NbFeBC (space group P4/nmm) / GAM / average DOS within approximately ±0.2 eV of the Fermi level: 0.328 states/eV per atom / spin polarisation in the vicinity of the Fermi level: 7.94 % / highest spin moment of any atom: 2.054 Bohr magnetons